DFT results

## alpha-Gd2Mo3O12
a symmetry test for piezoelectricity results
largest squared coupling factor of the longitudinal thickness mode: 0.0 %
maximum longitudinal piezoelectric strain coefficient: 0.0 pC/N
magnitude of the longitudinal piezoelectric coefficient d33 along c: 0.0 pC/N
e33,max: 0.00 C m⁻²
maximum effective transverse piezoelectric coefficient e31,f: 0.00 C m⁻²
largest g33 over all crystal orientations: 0.0 mV m/N